Simulation summary

1. PdZn$_3$N [Pm$\bar{3}$m, No. 221]: HSE06 hybrid DFT bulk modulus 118 GPa